Computed values

r2SCAN gives CuAl<sub>5</sub>Se<sub>8</sub> (space group P-42m) a CBM effective mass of 0.27 m₀.
r²SCAN+rVV10 gives Rb<sub>3</sub>AuS<sub>2</sub> (space group R-3c) a theoretical lowest direct energy gap with spin–orbit effects of 2.52 eV.